Simulation summary

Crystal & Space group & Method & Vibrational free energy (50 K) [meV/atom] & Vibrational free energy (100 K) [meV/atom] & Vibrational free energy (200 K) [meV/atom] & Vibrational free energy (298 K) [meV/atom] & Vibrational free energy (600 K) [meV/atom] & Vibrational free energy (1000 K) [meV/atom] \\
\hline
AgO$_{6}$RhTe & P$\bar{3}$1c & r2SCAN & 65 & 64 & 54 & 37 & -52 & -225 \\
Ge$_{2}$O$_{12}$Y$_{5}$ & C2/m & r2SCAN & 63 & 62 & 54 & 38 & -47 & -216 \\